- MoSe2 (molybdenum diselenide), 2D form: HSE06@PBE computed smallest direct gap 1.922 eV